Computed values

1. Pu3Al (space group P4mm), Ge_Al center, 1 in 8: LDA electronic density of states near the Fermi level (within about 0.4 eV) 2.571 states/eV per atom, spin polarization ratio near the Fermi energy 0.31 %, total magnetization of the cell 0.208 μB, largest single-site spin moment (m_max) 3.517 μB
2. Ta2NbMoSe8 (space group P-6m2), Sb_Nb center, 1 in 4: rVV10 electronic density of states near the Fermi level (within about 0.4 eV) 0.524 states/eV per atom
3. LaNiO2 (space group P4/mmm), Cr substituting for Ni, 1 in 8: HSE06 electronic density of states near the Fermi level (within about 0.4 eV) 0.074 states/eV per atom, spin polarization ratio near the Fermi energy -34.45 %, total magnetization of the cell 2.727 μB, largest single-site spin moment (m_max) 2.955 μB
4. TiCuAl (space group Amm2): r2SCAN+rVV10 electronic density of states near the Fermi level (within about 0.4 eV) 0.513 states/eV per atom, spin polarization ratio near the Fermi energy -3.25 %, largest single-site spin moment (m_max) 1.194 μB
5. Pt2Zn3Sn2 (space group P63/mmc): rMS-RPBEl electronic density of states near the Fermi level (within about 0.4 eV) 0.269 states/eV per atom
6. Lu6Zn5Si (space group Cmmm): vdW-DF-cx electronic density of states near the Fermi level (within about 0.4 eV) 0.657 states/eV per atom
7. FeSi2 (space group P4/mmm), Be_Fe center, 1 in 8: HSE06 electronic density of states near the Fermi level (within about 0.4 eV) 0.233 states/eV per atom
8. SrAu4Sb (space group F-43m), Au_Sb (q = 0) center, 24-atom cell: HSE06 electronic density of states near the Fermi level (within about 0.4 eV) 0.169 states/eV per atom
9. Ti4Nb4Mo7Pb (space group Cmmm), middle pair: HSE06 electronic density of states near the Fermi level (within about 0.4 eV) 0.764 states/eV per atom
10. Co5Pt3Ni6 (space group P3m1): HSEsol (remark: doubtful: the cell isn't fully relaxed) electronic density of states near the Fermi level (within about 0.4 eV) 0.462 states/eV per atom, spin polarization ratio near the Fermi energy -46.65 %, largest single-site spin moment (m_max) 2.213 μB
11. PtTa2S6 (space group C2/m), Br_S center (site 2 of 3), 1 in 18: rVV10 electronic density of states near the Fermi level (within about 0.4 eV) 0.155 states/eV per atom
12. Ti4Fe3Pd (space group P4/mmm), V_Fe (q = 0) center (site 3 of 3), 32-atom cell: LDA electronic density of states near the Fermi level (within about 0.4 eV) 1.012 states/eV per atom, spin polarization ratio near the Fermi energy 2.55 %, total magnetization of the cell 0.455 μB, largest single-site spin moment (m_max) 0.204 μB
13. Hf3PdNiAuAl3 (space group P3): PBEsol electronic density of states near the Fermi level (within about 0.4 eV) 0.535 states/eV per atom
14. Sr2Cu4GeP3 (space group P-4m2): r2SCAN+SOC electronic density of states near the Fermi level (within about 0.4 eV) 0.290 states/eV per atom
15. Ti2MnSe6 (space group C2/m), vanadium dopant on a Ti site, 1 in 6: r2SCAN+rVV10 electronic density of states near the Fermi level (within about 0.4 eV) 0.289 states/eV per atom, spin polarization ratio near the Fermi energy 49.37 %, total magnetization of the cell 10.37 μB, largest single-site spin moment (m_max) 3.307 μB
16. Ba3CaIr2O9 (space group P-3m1), N_i (q = 0) center, 30-atom cell: BEEF-vdW electronic density of states near the Fermi level (within about 0.4 eV) 0.374 states/eV per atom, spin polarization ratio near the Fermi energy -16.05 %, total magnetization of the cell 6.883 μB, largest single-site spin moment (m_max) 1.231 μB
17. Zr2Pd9Al (space group P4/mmm), Sc_Zr center, 1 in 4: HSE03 electronic density of states near the Fermi level (within about 0.4 eV) 0.264 states/eV per atom
18. LiBa3Ru2O9 (space group P-3m1), Li_i (q = 0) center, 30-atom cell: AM05 electronic density of states near the Fermi level (within about 0.4 eV) 0.583 states/eV per atom
19. ordered Sc3PTe1.5S0.5 (space group P-1), As_P center, 1 in 6: SG4 electronic density of states near the Fermi level (within about 0.4 eV) 0.434 states/eV per atom
20. IrAl3 (space group #194), substitutional bismuth on the iridium site, 25% Bi: MGGAC electronic density of states near the Fermi level (within about 0.4 eV) 0.209 states/eV per atom
21. TaZn3 (space group P4/mmm), Ga_Zn center (next to 4 Ta and 8 Zn), 1 in 24: r2SCAN+SOC electronic density of states near the Fermi level (within about 0.4 eV) 0.259 states/eV per atom
22. YAu2Si2 (space group I4/mmm), Au_i (q = 0) center, 25-atom cell: r²SCAN electronic density of states near the Fermi level (within about 0.4 eV) 0.254 states/eV per atom
23. CaLa2In (space group P4/mmm), La_In (q = 0) center, 32-atom cell: r²SCAN electronic density of states near the Fermi level (within about 0.4 eV) 1.089 states/eV per atom
24. KRuO4 (space group I41/a), Rb substituting for K, 1 in 4: PBEsol electronic density of states near the Fermi level (within about 0.4 eV) 0.600 states/eV per atom, spin polarization ratio near the Fermi energy 41.86 %, total magnetization of the cell 3.989 μB, largest single-site spin moment (m_max) 0.411 μB
25. ZnPbTi4N2 (space group P-6m2), V_N (q = 0) center, 32-atom cell: LDA electronic density of states near the Fermi level (within about 0.4 eV) 0.673 states/eV per atom
26. TiNi4Au (space group F-43m), V_Au (q = 0) center, 24-atom cell: WC electronic density of states near the Fermi level (within about 0.4 eV) 0.881 states/eV per atom
27. Mg3Y4Ga (space group P4/mmm), In_Mg center (next to 6 Mg and 8 Y), 1 in 12: optB88-vdW electronic density of states near the Fermi level (within about 0.4 eV) 0.866 states/eV per atom
28. TiRuNiAl (space group Pmmm), Au_Ru center, 1 in 8: PBEsol electronic density of states near the Fermi level (within about 0.4 eV) 0.705 states/eV per atom
29. Ti2MoC3 (space group Pnma), Ta_Ti center (site 1 of 2), 1 in 16: vdW-DF3-opt2 electronic density of states near the Fermi level (within about 0.4 eV) 0.349 states/eV per atom
30. HfRhNi2 (space group P4/mmm), neutral Hf vacancy, 32-atom cell: r²SCAN electronic density of states near the Fermi level (within about 0.4 eV) 0.731 states/eV per atom, spin polarization ratio near the Fermi energy -41.16 %, total magnetization of the cell 7.906 μB, largest single-site spin moment (m_max) 0.550 μB
31. Sc4Ga2CN (space group P-3m1): r2SCAN+SOC electronic density of states near the Fermi level (within about 0.4 eV) 0.414 states/eV per atom
32. NbVMn2 (space group P4/mmm): AM05 electronic density of states near the Fermi level (within about 0.4 eV) 0.587 states/eV per atom